DFT results

a-In-Ga-O (cation ratio In:Ga = 1:1), In atom (neighbours O at 2.13, 2.13, 2.21, 2.21 and 2.30 Å; nearest metal Ga at 3.12 Å; 4.55 Å from the defect) at an O vacancy (charge +1; the missing O was bonded to 3 Ga; nearest metals Ga at 1.8 Å, Ga at 2.5 Å, Ga at 2.7 Å, In at 3.0 Å and Ga at 3.3 Å) / HSE06 on r²SCAN geometries (remark: not checked against measurements; a learned potential made the glass; it may ionize in a larger cell; this method's Ga and In couplings were 30 to 70% too small in two measured radicals; the isotropic part lacks core polarization; this form is never the stable one in HSE06) / ¹¹⁵In Fermi contact hyperfine coupling: 119 MHz / principal hyperfine parameter A_ii of ¹¹⁵In (smallest in magnitude): 119 MHz / ¹¹⁵In hyperfine coupling tensor principal component (intermediate in magnitude): 119 MHz / principal ¹¹⁵In hyperfine coupling constant of greatest magnitude: 121 MHz
clean Al(111) surface, Si atom (in ClH2Si; bonded to 2 H and Cl, and to Al of the surface) of reacted SiH2Cl2 (split into ClH2Si (on Al) and Cl (on Al)), at a coverage of 0.91/nm² / RPBE ΔSCF on r²SCAN+rVV10 geometries (remark: its lab check passed, but had no case like this; other products may be lower) / binding energy E_b of the silicon 2p3/2 level with respect to the Fermi energy after calibration to one experimental line: 100.33 eV
O at the Ir(111)/TaN(0001) coincidence interface with Ta-terminated WC-type TaN, substitution at the most open Ir site, coverage one solute per 1.02 nm², 16 and 13 surface cells matched, relative rotation 13.9°, TaN strained 2.7% and 2.7% / r²SCAN (remark: not checked against measurements; an idealized interface, with no sites tried inside the TaN; the solute relaxes over 1 Å off that site) / impurity segregation energy with respect to the substitutional position in bulk Ir (negative = attractive): -3.56 eV
gas-phase reaction WH2Cp2 → WCp2 + H2 / rev-vdW-DF2//PBE0-D3(BJ) (remark: not checked against measurements) / Δ_rH(298 K): 187.7 kJ mol⁻¹
CH2C(a) → CH2(a) + C(a) on the Si-terminated (111) face of the C54 polymorph of TiSi2 / harmonic transition-state theory on r²SCAN+rVV10//rev-vdW-DF2 (remark: the same calculation in rev-vdW-DF2 missed its lab check on barriers) / log10 k_f(200 °C) in s⁻¹: -0.1 / log10 k_f(300 °C) in s⁻¹: 2.2 / log10 k_f(400 °C) in s⁻¹: 3.9
hexagonal Al3 Ba3 Ga2 in P63/mmc, geometry optimized at the r²SCAN level / HSE06 / (ρ₀λ)_a, constant mean free path: 32.1 ×10⁻¹⁶ Ω m² / ρλ along the c axis at constant λ: 27.6 ×10⁻¹⁶ Ω m² / ρ·λ (constant-MFP model, with ρ taken as 3/Tr σ): 30.5 ×10⁻¹⁶ Ω m²
w-GaN with 6.25% O on the anion sublattice and 2.08% compensating vacancies on the cation sublattice, relaxed lattice, Ga47N45O3 simulation cell / r²SCAN (remark: not checked against measurements) / ε_11^S (static, ⊥ c): 9.40 / c-axis static dielectric constant, strain-clamped: 10.58
GeO → Ge + O (gas phase) / ωB97M-V//ωB97X-D3(BJ) (remark: not checked against measurements; an atom's spin-orbit lowering may be too small) / BDE at 0 K: 6.62 eV
gas-phase reaction cyclo[CH(SiH3)CHCHCHCH] → cyclo[C(SiH2)CHCHCHCH] + H2 / ωB97M(2)//PBE0-D3(BJ) (remark: not checked against measurements) / Δ_rH(298 K): 190.1 kJ mol⁻¹
amorphous InGaZnO4 of low density (5.53 g/cm³), O atom (bonded to 1 In, 1 Ga and 2 Zn; 3.74 Å from the defect) at interstitial H (charge -1; as a hydroxyl; nearest metals Ga at 2.4 Å, Zn at 2.5 Å, Ga at 2.7 Å, In at 2.9 Å and Zn at 3.0 Å) / r²SCAN (remark: not checked against measurements; a learned potential made the glass; metals trap two of the electrons, and in HSE06 such forms are almost never as stable as charge +1; includes a lasting rearrangement of the glass; without the cell's charged background, about 0.2 eV higher per unit of positive charge; with the core hole its sign may differ) / O 1s binding energy shift without final-state effects, relative to the O average in the defect-free film: -0.23 eV / ΔE_B(O 1s, initial state) with respect to the same site in the defect-free cell: -0.09 eV
single Sn atom on freestanding 1H-WS2 monolayer with two adjacent S vacancies in the top S layer, adatom site after deposition from below / r²SCAN+rVV10 (remark: this method missed its lab check) / height above the mid-plane of the sheet: -3.71 Å
Al2O3 on Si(001), Si dangling bond (backed by three Si) (charge +1; 1.0 Å into the Si from the interface; nearest its centre are Si at 0.0 Å, Si at 2.3 Å and Si at 2.3 Å) in a stack / PBEsol on HSE06 geometries (remark: atoms' shifts narrowly missed their lab check; one small model of the interface) / mean initial-state Si 2p core-level shift (CLS) in binding energy due to the defect for 2 atoms at 3.5 Å from its centre: 0.36 eV / defect-induced initial-state ΔE_B(Si 2p) for one atom at a distance of 3.7 Å from the defect center: 0.31 eV / initial-state Si 2p binding-energy shift caused by the defect (mean over 2 atoms 4.0 Å from the defect's centre, the 3rd highest in value of 3 sorts there): 0.30 eV / defect-induced initial-state Si 2p binding-energy shift for one atom 4.0 Å from the defect center (2nd highest value among 3 site types at that distance): 0.37 eV / defect-induced initial-state Si 2p binding-energy shift for one atom 4.0 Å from the defect center (highest value among 3 site types at that distance): 0.43 eV / defect-induced initial-state ΔE_B(O 1s) for one atom at a distance of 4.1 Å from the defect center: 0.39 eV
F-decorated O vacancy near the interface of amorphous Al2O3 on amorphous InGaZnO4, within non-crystalline Al2O3, 2.0 Å from interface no. 1 / HSE06 (remark: one site in one model; a lower structure may be missing; not checked against measurements) / DFT reaction energy of passivation against F2 molecules, E_F at mid-gap in amorphous InGaZnO4 (negative values exothermic): -3.88 eV / reaction energy of passivation by HF with release of 1/2 H2, Fermi level at midgap of amorphous InGaZnO4 (negative = exothermic): -0.98 eV
bixbyite In2O3, N_O-N_O, charge +3, spin 1/2, about C1 symmetry, nucleus: N with 1 N at 1.18 Å and 2 In at 2.40 to 2.45 Å, part of the defect and with the most spin / HSE06 / atomic p spin population ρ_p (PAW sphere): 0.272 electrons
amorphous phase of In-Ga-Zn-O with 4:2:3 cation stoichiometry, O atom (bonded to 2 In and 1 Zn; to 2 In and 2 Zn without the defect; 2.73 Å from the defect) at an O vacancy (charge 0; the missing O was bonded to 3 In; nearest metals In at 1.5 Å, In at 2.1 Å, In at 2.5 Å, Zn at 2.8 Å and Zn at 3.3 Å) / r²SCAN (remark: such values missed their lab check; a learned potential made the glass) / ¹⁷O NMR quadrupolar coupling parameter C_Q: 3.63 MHz / asymmetry η_Q of the quadrupole coupling tensor: 0.74
clean W(110) surface, reaction [C4H7O]* + MoO2Cl2 → Cl* + [C4H7O]MoO2Cl* at a full inhibitor layer of butanal (bound by butanal → C4H7O* + ½ H2; 4.0 per nm²), lateral cell area: 1.48 nm² / r²SCAN+rVV10 (remark: not checked against measurements) / reaction energy to the adsorbed products, relative to the separated reactants: -1.55 eV
the gas-phase abstraction Ru(EtCp)(dmpd) + CH3 → Ru(CH3C(CH2)CHC(CH2)CH2)(EtCp) + CH4, dmpd: 2,4-dimethylpentadienyl / transition-state theory with Eckart tunneling on r²SCAN-D4//ωB97X-D3(BJ) (remark: not checked against measurements) / base-10 logarithm of the limiting high-pressure rate constant k_∞ in cm³ molecule⁻¹ s⁻¹ at 100 °C: -16.1 / base-10 logarithm of the limiting high-pressure rate constant k_∞ in cm³ molecule⁻¹ s⁻¹ at 200 °C: -15.6 / base-10 logarithm of the limiting high-pressure rate constant k_∞ in cm³ molecule⁻¹ s⁻¹ at 300 °C: -15.2 / base-10 logarithm of the limiting high-pressure rate constant k_∞ in cm³ molecule⁻¹ s⁻¹ at 400 °C: -14.9
C2H2 on Si-terminated NiSi2(111) / rev-vdW-DF2 / ΔZPE of adsorption: 0.11 eV / total net Bader charge summed over the adsorbate atoms: -1.45 e / ΔΦ_ads at an area of 1.15 nm² per adsorbate: -0.23 eV / highest-frequency harmonic mode of the adsorbate: 2966 cm-1
beta-Si3N4 in P63/m, H_i, defect charge of -1 / PBEsol (remark: its small supercell probably lowers the symmetry) / minimum principal value of the onsite force-constant tensor Φ_ii of the hydrogen atom: 6.6 eV/Å² / H self-force constant in the principal direction of intermediate stiffness: 10.5 eV/Å² / largest eigenvalue of the on-site force-constant matrix of H: 14.1 eV/Å²
gas-phase reaction GeMe3(OEt) → GeHMe3 + MeCHO / ωB97M(2)//PBE0-D3(BJ) (remark: not checked against measurements) / ΔH_rxn at 298 K: 105.6 kJ mol⁻¹
AlEt3 adsorbed on hydroxylated monoclinic HfO2(-111), with 2.3 terminal OH, 2.3 bridging OH and 2.3 H2O per nm², coverage 0.76 per nm², intact / r²SCAN+rVV10 (remark: a bond of the surface opens) / minimum H-Hf distance between adsorbate H and surface Hf: 2.35 Å / minimum Al-O distance between adsorbate Al and surface O: 1.89 Å / largest change in d(Al–C) from the free to the adsorbed molecule: 0.058 Å
the reaction CH2NH2* → CH2NH* + H* on Al-terminated Al3Ta(110) / RPBE//rev-vdW-DF2 / forward activation barrier from the adsorbed reactant: 1.22 eV
the reaction cyclo[C(CH2CH3)(O)CHCHCHCHCH]* + O* → cyclo[C(CH2CH3)(O)CHCCHCHCH]* + OH* on Ru(0001) / rev-vdW-DF2 / d(C–H) at the transition state for the bond being cleaved: 1.56 Å / d_TS(H-O), forming bond: 1.17 Å / imaginary frequency of the transition state (magnitude, rigid slab): 1286 cm-1 / Bader charge on the adsorbate in the transition state (net): -1.53 e / zero-point energy contribution to the forward activation barrier: -0.17 eV
rutile TiO2 with 1 Mg for Ti and 2 Ta for Ti in 8 formula units, lowest arrangement found, stress-free, space group Imm2, the ideal rutile cell's axes a ≤ b / r²SCAN+rVV10 (remark: not checked against measurements) / unit cell parameter a: 4.632 Å / cell length b: 4.632 Å / unit cell parameter c: 2.996 Å / formula unit volume V_fu: 32.14 Å^3
low quartz (SiO2), H_i-P_Si, charge 0, C1 symmetry, local vibrational mode: the 6th highest of 6, mostly of atoms other than the defect's H and P, in a phonon gap / r²SCAN (remark: its lab check passed, but had no case like this) / harmonic frequency ω: 931 cm-1
scission of CH2CCHC(CH2)OH* into CH2CCHC(CH2)O* and H* on the (011) face of PtSi terminated by Si (axes b < a < c) / r²SCAN+rVV10//rev-vdW-DF2 (remark: not checked against measurements) / reaction energy E_rxn, non-interacting separate adsorbates: -0.88 eV
gas-phase dissociation Al(nBu)Cl2 → Al(nBu)Cl + Cl / B2GP-PLYP-D3(BJ)//ωB97X-D3(BJ) (remark: not checked against measurements) / BDE at 0 K: 5.07 eV
oxygen vacancy close to the interface between amorphous Al2O3 and (-201) β-Ga2O3, 1.1 Å into the β-Ga2O3 from interface 1, total charge +2, reaction: H in the O vacancy + H on a nearby anion → the vacancy + H2 / r²SCAN + transition-state theory with a kT/h prefactor (remark: one path at one site in one model; not checked against measurements) / log10 of the ZPE-corrected reverse rate constant in s⁻¹ at 125 °C: 10.5 / log10 of the ZPE-corrected reverse rate constant in s⁻¹ at 400 °C: 11.7
4H-SiC in P63mc, Co on Si's site, in its lowest form at each charge / HSE06 (remark: the spin is unsure; not checked against measurements) / V_rel (q = -1, E_F = VBM): 3.8 Å^3 / relaxation volume for q = -1, E_F at the CBM: 3.4 Å^3 / formation energy shift per percent of tensile biaxial (001) strain, q = -1, at E_F = E_V: -66 meV/% / dE_f/dε for uniaxial stress ∥ [100] (ε > 0 in tension, q = -1, E_F = E_VBM, min. over orientations): -32 meV/% / maximum strain derivative of the defect formation energy over orientations, uniaxial tension along [100], charge state -1, Fermi level at the VBM: -14 meV/%
amorphous phase of In-Ga-Zn-O with 1:4:1 cation stoichiometry, O atom (bonded to 3 Ga and 1 Zn at 1.87 to 2.46 Å), pristine structure from quench run 1 / HSE06 on r²SCAN geometries (remark: such values missed their lab check; a learned potential made the glass) / ¹⁷O NMR quadrupolar coupling parameter C_Q: 3.36 MHz
antipolar Pbca ZrO2 (001) slab in vacuum (6 cation layers), orientation given for a 10.1 × 5.3 × 5.1 Å bulk cell, uncapped film at its equilibrium in-plane lattice constants, areas referred to the as-cut film / r²SCAN+rVV10 (remark: not checked against measurements) / ECN of cation layer 1 from each surface, averaged over the two sides: 5.0 / ECN of cation layer 2 from each surface, averaged over the two sides: 6.7 / ECN of cation layer 3 from each surface, averaged over the two sides: 6.8
CHC(ads) on HfSi(210) (Si-term., b < c < a) / rev-vdW-DF2 / total net Bader charge summed over the adsorbate atoms: -2.00 e / ΔΦ_ads at an area of 1.07 nm² per adsorbate: 0.00 eV / highest-frequency harmonic mode of the adsorbate: 2934 cm-1